clean Ta(110) surface, surface Ta atom (bonded to H and 10 Ta, and to 2 Si of the adsorbate; 0.1 Å above the adsorbate-free surface's top heavy atom) beside reacted trisilylamine (split into H3NSi3 (on Ta) and 6 × H (on Ta)), coverage 0.81 per nm²
functional: r2SCAN+rVV10
remark: other products may be lower
interatomic distance between bonded Ta and H atoms: 2.03 Å
smallest bond length d(Ta–Ta): 2.72 Å
Ta-Ta bond length (max): 3.56 Å
minimum Ta–Si bond distance to the adsorbed species: 2.61 Å
longest surface–adsorbate Ta–Si bond: 2.64 Å